First-principles data

| compound | symmetry | case | method | frequency of the lowest Γ-point optical mode (negative values denote imaginary frequencies) [cm^-1] |
|---|---|---|---|---|
| Ti1 W1 | P2₁/m | biaxially strained by +0.5% in the (001) plane | EAM (force field) | 96.77 |
| ordered GaTe₀.₅Se₀.₂₅S₀.₂₅ | P3m1 | biaxially strained by -2.4% in the (0001) plane | PBE+D3(BJ) | 18.76 |